formula & space group & system & theory & result & experimental value \\
\hline
Ni5PtZn2 & P-4m2 & - & r2SCAN meta-GGA & volume 11.8 Å³ per atom & - \\
NiSSi & Pca21 & - & HSE06 hybrid DFT & calculated band gap 0.82 eV & - \\
CsMgPbRb & P4/nmm & without spin polarization & r2SCAN meta-GGA & formation energy -0.18 eV per atom & - \\
lead sesquioxide & Pcca & - & r2SCAN meta-GGA & formation energy -1.03 eV per atom & Pb2O3 (P21/c): formation enthalpy -491.7 kJ/mol (298 K) \\
Si & P2/m & - & DFT (PBEsol) & density 2.09 g/cm³ & Si (Fd-3m): density 2.35 g/cm³ (298 K) \\
CrKMo2O8 & P-3m1 & - & r2SCAN meta-GGA & calculated least direct gap 2.58 eV & - \\
I4In2Zn & P21 & - & r²SCAN+rVV10 & formation energy -0.57 eV per atom & - \\
CrF6Sc & Imma & - & r²SCAN+U & volume 18.2 Å³ per atom & - \\